DFT results

Q: What does HSE06 (relaxed in HSE06) give for Cl on O's site in amorphous InGaZnO4 (at an O site originally bonded to Zn at 1.97 Å, Ga at 2.01 Å, In at 2.11 Å, In at 2.54 Å) (remark: a learned potential made the glass; not checked against measurements; one site in one model; includes a lasting rearrangement of the glass)?
A: The (+/−) CTL below the CBM is -0.76 eV.